Calculations on Rh(001) on a tetragonal zirconia-type HfO2(101) substrate with r2SCAN+rVV10 (remark: this method failed a lab check: a work of adhesion's change between two substrates) yield a work of separation of 1.64 J/m², a work of adhesion (at most twice the metal's surface energy) of 1.64 J/m² and a contact angle of 118 degrees. With r2SCAN+rVV10, we obtain for Ag2ZnSnS4(110) (I-42m) with a ZrO2(111) (P21/c) overlayer a work of separation of 0.727 J/m², a shortest distance across of 2.01 Å and an interface dipole of -0.629 eV. With r2SCAN+rVV10, we obtain for R-3c Al2O3(01-12) on P-3m1 SrZn2P2(0001), fit 2 a work of separation of 1.01 J/m², a shortest distance across of 2.05 Å and an interface dipole of -0.359 eV. Calculations on Bi2O2Se(103) (I4/mmm) with an InGaAs2(112) (P-4m2) [zincblende (110)] overlayer with r2SCAN+rVV10 yield a work of separation of 0.860 J/m², a shortest distance across of 1.90 Å and an interface dipole of 0.334 eV. Calculations on NbIr3(100) (Pm-3m) with a Pt(100) (Fm-3m) overlayer, lattice match 2 with r2SCAN+rVV10 yield a work of separation of 7.05 J/m², a shortest distance across of 2.74 Å and a contact potential of 0.730 eV. Calculations on BeS(110) (F-43m) with a Ca4Bi2O(001) (I4/mmm) overlayer with r2SCAN+rVV10 yield a work of separation of 0.353 J/m², a shortest distance across of 2.88 Å and an interface dipole of -0.430 eV. With r2SCAN+rVV10, we obtain for LuNbO4(010) (C2/c) with a LuTaO4(010) (P2/c) overlayer a work of separation of 2.21 J/m², a shortest distance across of 2.27 Å and an interface dipole of 0.0608 eV. With r2SCAN+rVV10, we obtain for AgLaOS(102) (P4/nmm) with an Al(100) (Fm-3m) overlayer (remark: this method failed a lab check: work of separation) a work of separation of 1.39 J/m². With r2SCAN+rVV10, we obtain for CaWO4(112) (I41/a) with a BaF2(111) (Fm-3m) overlayer, lattice match 2 a work of separation of 0.786 J/m², a shortest distance across of 2.17 Å and an interface dipole of -1.08 eV. With r2SCAN+rVV10, we obtain for SiO2(01-11) (P3221) with a ScAlN2(110) (Pmc21) [wurtzite (10-10)] overlayer a work of separation of 2.01 J/m², a shortest distance across of 1.70 Å and an interface dipole of -0.824 eV. Calculations on bilayer ThTe3 with r2SCAN+rVV10 (remark: this method failed a lab check: work of separation) yield a work of separation of 0.290 J/m². With r2SCAN+rVV10, we obtain for Ru7B3(0001) (P63mc) with a CoSi2(111) (Fm-3m) overlayer a work of separation of 4.80 J/m², a shortest distance across of 2.37 Å and a contact potential of 0.528 eV. With r2SCAN+rVV10, we obtain for TiN(100) (Fm-3m) with a Th(111) (Fm-3m) overlayer a work of separation of 2.19 J/m², a shortest distance across of 2.52 Å and a contact potential of 0.818 eV. Calculations on Fm-3m Pt(111) on Pnma BiF3(100) with r2SCAN+rVV10 (remark: this method failed a lab check: work of separation) yield a work of separation of 0.812 J/m². Calculations on InP(110) (F-43m) with a GaAs(110) (F-43m) overlayer with r2SCAN+rVV10 yield a work of separation of 1.69 J/m², a shortest distance across of 2.37 Å and an interface dipole of 0.0699 eV. With r2SCAN+rVV10, we obtain for Bi2TeO6(010) (Cmce) with a CuCl(100) (F-43m) overlayer a work of separation of 1.07 J/m², a shortest distance across of 1.90 Å and an interface dipole of -0.251 eV. Calculations on ScTaO4(110) (P2/c) with a Pt(111) (Fm-3m) overlayer with r2SCAN+rVV10 (remark: this method failed a lab check: work of separation) yield a work of separation of 1.12 J/m². With r2SCAN+rVV10, we obtain for Ga7Te10(01-12) (R32) with a Mg(10-11) (P63/mmc) overlayer (remark: this method failed a lab check: work of separation) a work of separation of 1.11 J/m². With r2SCAN+rVV10, we obtain for TmTl(100) (Pm-3m) with a TaS2(0001) (P63/mmc) overlayer, lattice match 3 a work of separation of 3.40 J/m², a shortest distance across of 2.50 Å and a contact potential of 2.62 eV. Calculations on InGaZnO4(11-20) (R3m) with a NaBr(110) (Fm-3m) overlayer with r2SCAN+rVV10 yield a work of separation of 0.663 J/m², a shortest distance across of 2.19 Å and an interface dipole of -0.0886 eV. With r2SCAN+rVV10, we obtain for P-4m2 InGaAs2(100) [zincblende (110)] on P-3m1 Mg3Sb2(0001) a work of separation of 0.916 J/m², a shortest distance across of 2.55 Å and an interface dipole of 1.23 eV. With r2SCAN+rVV10, we obtain for Rb2PtCl6(111) (Fm-3m) with an In(101) (I4/mmm) overlayer (remark: this method failed a lab check: work of separation) a work of separation of 0.404 J/m². Calculations on Cu2GeSe3(010) (Cc) with a Cu2SnS3(010) (Cc) overlayer, lattice match 2 with r2SCAN+rVV10 yield a work of separation of 1.19 J/m², a shortest distance across of 2.25 Å and an interface dipole of 0.135 eV. Calculations on I41/amd YSi2(001) on F-43m TiCoSb(110) with r2SCAN+rVV10 (remark: this method failed a lab check: work of separation) yield a work of separation of 2.69 J/m². Calculations on BiOCl(001) (P4/nmm) with a Pt(100) (Fm-3m) overlayer, lattice match 2 with r2SCAN+rVV10 (remark: this method failed a lab check: work of separation) yield a work of separation of 0.568 J/m². With r2SCAN+rVV10, we obtain for HfO2(11-1) (P21/c) with a CaO(100) (Fm-3m) overlayer a work of separation of 1.06 J/m², a shortest distance across of 2.09 Å and an interface dipole of -1.68 eV. With r2SCAN+rVV10, we obtain for Fm-3m ScN(100) on Ia-3 Sc2O3(100) a work of separation of 1.19 J/m², a shortest distance across of 2.04 Å and an interface dipole of 0.274 eV. Calculations on InSe(0001) (P63/mmc) with a CdBr2(0001) (P63mc) [4H polytype] overlayer with r2SCAN+rVV10 yield a work of separation of 0.229 J/m², a shortest distance across of 3.90 Å and an interface dipole of -0.0615 eV. With r2SCAN+rVV10, we obtain for FeAs2(010) (Pnnm) with a SrS(100) (Fm-3m) overlayer, lattice match 2 a work of separation of 0.415 J/m², a shortest distance across of 3.04 Å and an interface dipole of -0.910 eV. With r2SCAN+rVV10, we obtain for CuCrO2(11-20) (R-3m) with a BeO(10-10) (P63mc) overlayer a work of separation of 1.05 J/m², a shortest distance across of 1.66 Å and an interface dipole of 0.106 eV. Calculations on Ni3C(10-14) (R-3c) with a TiN(100) (Fm-3m) overlayer with r2SCAN+rVV10 yield a work of separation of 3.03 J/m², a shortest distance across of 1.82 Å and a contact potential of -1.48 eV. With r2SCAN+rVV10, we obtain for KF(100) (Fm-3m) with a WO3(001) (P4/nmm) overlayer a work of separation of 0.132 J/m², a shortest distance across of 3.07 Å and an interface dipole of 0.324 eV.